Simulation summary

Crystal; Space group; System; Functional; Remark; Result; lab value
Si4C3Ge; P-43m; +0.5% biaxial strain in the (001) plane; r2SCAN; -; "theoretical density 3.603 g/cc; avg. NN distance rNN 1.998 angstrom; min. C–1NN distance 1.969 angstrom; distance from C to its farthest first-shell neighbor 1.971 angstrom; lattice strain perpendicular to the (001) planes -0.344 %"; -
Ti3Ta3C4Si2; P3m1; -; PBEsol; -; "softest optical mode frequency at q = 0 (negative if unstable) 63.70 1/cm; phonon contribution to the basal-plane electrical resistivity at 300 K 21.31 μΩ-cm; phonon-limited resistivity along the c axis at 300 K 56.90 μΩ-cm; electron-phonon coupling strength λ 0.411; electron mean free path at 300 K 7.083 nm"; -
Hf2Mo; I4/mmm; -; HSE06; without LO-TO splitting; top zone-centre optical mode 160 1/cm; -
ZrCu2Ge; Fm-3m; -; HSE06; -; B0 126 GPa; -
beryllium selenide; P42/mnm; -; DD-RSH-CAM; -; calculated lowest direct bandgap 4.736 eV; BeSe (zincblende, F-43m): smallest direct gap 5.5 eV (direct gap at zone centre)
H4SnNCl3; R3; at 4.5 GPa; rVV10; -; calculated lowest direct bandgap 1.251 eV; -
Ca2P2O7; C2/m; -; PBEsol; -; calculated Eg 5.33 eV; Ca2P2O7 (phase not stated): optical gap 8.3 eV
Ti4ZnSiC2; P-6m2; -; HSE06; doubtful: it includes the strain energy of another functional's geometry; enthalpy of formation -0.80 eV per atom; -
MgLa2Y; P4mm; +1.6% biaxial strain in the (001) plane; HSE06; -; cell volume per atom 34.0 Å³ per atom; -
L12 Fe3Pt; Pm-3m; -; HSEsol; without LO-TO splitting; top zone-centre optical mode 263 1/cm; -
Pt3Ga; Pm-3m; on the lattice of Pt3Sn; PET-MAD-S 1.6 (machine-learned potential); without LO-TO splitting; top zone-centre optical mode 151 1/cm; -
GaAl6As5Sb2; R3m; -; HSE06; -; calculated Eg 0.96 eV; -
CsAgMgTe2; I-4m2; +3% uniaxial strain along [100]; PBEsol; -; calculated lowest direct bandgap 1.548 eV; -
YMn2Ga2C; P4/mmm; -1% uniaxial strain along [100]; PBEsol; -; net magnetization 0.27 μB/atom; -
lead hafnium oxide; Ima2; -; r2SCAN; without LO-TO splitting; top zone-centre optical mode 786 1/cm; -
Ga3Al3TeSe2S3; P31m; -; rVV10; -; cell volume per atom 25.0 Å³ per atom; -
InGaOSe2; Cc; -; r2SCAN; doubtful: it relaxed to a cell whose proportions differ from the given one's by over 8%; B0 14 GPa; -
LiScSe2; R-3m; -; r2SCAN; -; "unit-cell parameter a 3.858 angstrom; c lattice constant 19.16 angstrom; theoretical density 4.233 g/cc; avg. NN distance rNN 2.727 angstrom"; -
kesterite Cu2ZnGeTe4; -; -; SevenNet-l3i5 (machine-learned potential); -; cell volume per atom 28.0 Å³ per atom; -
ordered BaYAgSe0.5S2.5; Cm; -; MACE-MPA-0 (machine-learned potential); -; softest optical mode frequency at q = 0 (negative if unstable) 23.61 1/cm; -
BaGaAlSe4; P4/nbm; -; r2SCAN; -; cell volume per atom 29.3 Å³ per atom; -
ordered Mg0.5Zn0.5SnP1.5Sb0.5; P1; -; SevenNet-0 (machine-learned potential); -; "polycrystalline shear wave velocity 2.031 km s⁻¹; Debye temperature (elastic) 228.4 K"; -
ordered Ga0.5Al0.5N; Pmmn; +1.5% shear strain between [010] and [001]; TASK; -; calculated lowest direct bandgap 3.768 eV; -
zinc-blende mercury(II) telluride; -; -; PBEsol; -; "unit-cell parameter a 6.510 angstrom; theoretical density 7.901 g/cc; avg. NN distance rNN 2.819 angstrom"; a = 6.44 Å (sphalerite), density 8.079 g/cm³ (single crystal, 290 K)